First-principles data

[HSE] Y₃Te₂Se in I4/mmm, no. 139, (001)-oriented surface, thickness t = 9.1 Å (remark: doubtful): vacuum work function = 2.96 eV